PET-OMat-S+D3(BJ) (machine-learned potential) predicts that Cu3TaTe3Se (space group R3m) (-2.4% biaxial strain in the (10-10) plane) has a strain energy Es of 6.613 meV per atom and an average of the two in-plane principal stresses (tension taken as positive) of -1.997 GPa.
Stillinger-Weber (force field) gives a two-dimensional crystal of MoSe2 (-1.5% biaxial strain in its plane) a strain energy Es of 6.219 meV per atom and a mean in-plane stress (σxx + σyy)/2 (negative in compression) of -2.167 N/m.
MACE-MPA-0 (machine-learned potential) gives tetragonal NbTiN2 (space group P4/mmm) (+2% biaxial strain in the (100) plane) a strain energy Es of 10.19 meV per atom and an average of the two in-plane principal stresses (tension taken as positive) of 7.681 GPa.
GFN1-xTB (tight binding) gives orthorhombic Ga5As4Sb (space group Imm2) (+1% biaxial strain in the (010) plane) a strain energy Es of 1.670 meV per atom and an average of the two in-plane principal stresses (tension taken as positive) of 1.058 GPa.
PET-OMat-S+D3(BJ) (machine-learned potential) gives trigonal Ag2CeAs2 (space group P-3m1) (-1.5% biaxial strain in the (10-10) plane) a strain energy Es of 4.789 meV per atom and an average of the two in-plane principal stresses (tension taken as positive) of -2.450 GPa.
PET-OMat-S (machine-learned potential) gives trigonal TiCoNiSi6 (space group P3m1) (+1.5% shear strain between [0001] and [11-20]) a strain energy Es of 0.850 meV per atom and a τ_shear of 1.289 GPa.
PET-OMat-S (machine-learned potential) predicts that orthorhombic Ag7In5 (space group Imm2) (+0.8% uniaxial strain along [100]) has a strain energy Es of 0.134 meV per atom and a uniaxial normal stress (compression negative) of 0.274 GPa.
MACE-MPA-0 (machine-learned potential) gives YScNb2O8 (space group P2) (-1.5% biaxial strain in the (001) plane) a strain energy Es of 4.123 meV per atom and an average of the two in-plane principal stresses (tension taken as positive) of -3.524 GPa.
PET-MAD-S 1.6 (machine-learned potential) predicts that ReMoO6 (space group Cmmm) (+1.5% biaxial strain in the (100) plane) has a strain energy Es of 8.752 meV per atom and an average of the two in-plane principal stresses (tension taken as positive) of 6.245 GPa.
MACE-MPA-0 (machine-learned potential) gives tetragonal Pt3Fe (space group P4/mmm) (+3.6% biaxial strain in the (001) plane, other dimensions held) a strain energy Es of 57.39 meV per atom and an average of the two in-plane principal stresses (tension taken as positive) of 15.42 GPa.
PET-OMAD-S+D3(BJ) (machine-learned potential) gives double perovskite Cs2NaInCl6 (+1.6% biaxial strain in the (001) plane, other dimensions held) a strain energy Es of 2.632 meV per atom and an average of the two in-plane principal stresses (tension taken as positive) of 0.909 GPa.
PBEsol predicts that sinoite (Si2N2O) (+3.6% biaxial strain in the (010) plane) has a strain energy Es of 32.44 meV per atom and an average of the two in-plane principal stresses (tension taken as positive) of 12.17 GPa.